hydrogen interstitial near the heterointerface of an amorphous HfO2 film on amorphous In2O3, 6.8 Å into the amorphous In2O3 from interface 2, bonded to 1 O at charge +1, bonded to 2 In at charge -1; DFT-r2SCAN (remark: one site in one model; one charge is only metastable; its depth differs with its charge; the same calculation in HSE06 missed its lab check); transition level above valence band of amorphous In2O3 (+1/-1): 3.06 eV